First-principles data

Formula, Space group, Case, expt., Functional, Remark, Result
CdO, Fm-3m, "(001) surface, 9.4 Å film", "CdO (Fm-3m): mean surface energy = 0.5 J/m² (rough surface enthalpy from heat of dissolution of powder, heat of solution calorimetry)", BLYP, doubtful: it includes the strain energy of another functional's geometry, surface energy 0.28 J/m2
Al3In2GaSe6, -, sheet, -, PET-MAD-S 1.6 (machine-learned potential), -, formation energy -0.75 eV/atom
N6 Nb2 Ta1 V3, "P-6m2, #187", -, -, RPBE, doubtful: it includes the strain energy of another functional's geometry, formation energy -0.90 eV/atom
ordered In0.5Al0.5Sb, "R3m, #160", "cadmium substitutional on indium (Cd_In), 1 in 7", -, vdW-DF-C09, doubtful: it includes the strain energy of another functional's geometry, substitutional energy 0.58 eV
ordered In0.5Ga0.5Se, "Cm, #8", "two-dimensional crystal, 2 layers", -, PBE+D3(BJ), doubtful, ionisation energy 5.61 eV
InGaTe2, -, sheet, -, DFT (r2SCAN), -, ionisation energy 5.56 eV
rocksalt magnesium monosulfide, -, "(001) slab, 15.5 Å film", -, DFT (LDA), -, CBM depth below vacuum 3.25 eV
C2 Ga1 V1, "P6_3mc, #186", "(11-20) slab, 8.2 Å film", -, revPBE, -, ionisation energy 4.05 eV
As1 In3 P1 Sb1, -, "thin (100)-oriented layer, about 9 Å thick ({100} on the underlying tetragonal axes), with Bi for the outermost As", -, DFT (PBEsol), -, CBM depth below vacuum 4.06 eV
As1 Ga4 P2 Sb1, "Cm, #8", "(010) slab, 6.0 Å film", -, HSE06@PBE, -, calculated band gap 0.72 eV
Mo3 Se2 Te6 W1, "Pm, #6", -, -, DFT (r2SCAN), -, electronic density of states near the Fermi level (within about 0.4 eV) 0.299 states/eV per atom
monoclinic GaAlO3, -, "(100) slab, 17.7 Å film", -, PBE+D3, -, ionisation energy 7.22 eV
zincblende mercury(II) telluride, -, "(110) slab, 9.2 Å film", bulk HgTe (F-43m): band gap = 0.0 eV (300 K), hybrid DFT (HSE06), -, calculated band gap 1.25 eV
Mo1 Se7 Te1 W3, "Cm, #8", "neutral selenium monovacancy (V_Se) (site 5 of 7), 24-atom cell, from the pure elements", -, PET-OMat-S (machine-learned potential), doubtful: it includes the strain energy of another functional's geometry, defect formation energy 3.31 eV
GaPO4, I-4, "(100) surface, 9.9 Å film", -, WC, -, ionisation energy 8.52 eV
Ag4 Au2 In5 Sn1, "Cm, #8", -, -, DFT (r2SCAN), -, atomic volume 21.4 A^3/atom